{"compound": "RhLiK2H6", "space_group": "P-3m1, trigonal", "method": "HSE", "theoretical smallest direct gap [eV]": 4.46, "theoretical band gap in the presence of spin-orbit coupling [eV]": 4.37}